compound  case  method  remark  result
H-covered Si(001)-(2×1) with rebonded SB step edges, apart from the reacting sites  reaction Br* + H* → HBr(g) (recombinative desorption) at two neighbouring rebonded atoms at a step's foot (Si-Br and Ge-H), lateral cell area of 4.73 nm²  r2SCAN+rVV10  -  zero-point correction to the reaction energy (to the separated products) -0.07 eV
clean Ge(001)-(2×1) apart from the reaction site  reaction SiCl3* → SiCl2* + Cl* (decomposition of an adsorbed fragment; the group's Cl moves to a surface Ge atom that is bonded to its site, and its Si atom bonds to a surface Ge atom that is bonded to its site) at neighbouring atoms of two dimers in one row (Ge-SiCl3 and Ge-Cl), lateral cell area of 2.56 nm²  r2SCAN+rVV10  a state with two lone dangling bonds may have a lower, spin-polarized form  zero-point correction to the reaction energy -0.01 eV